Computed values

Formula  System  Method  Remark  Transition level above valence band of 4H-SiC (+1/0) [eV]  Transition level above valence band of 4H-SiC (0/-1) [eV]  Transition level above valence band of 4H-SiC (-1/-2) [eV]
C on Si's site near the interface of nitrided SiO2 on 4H-SiC(11-20)  2.3 Å into the 4H-SiC from interface 2, at a site bonded to 3 C + 1 N  DFT (r2SCAN)  one site in one model; one charge is only metastable; the same calculation in HSE06 missed its lab check  -0.53  2.68  2.98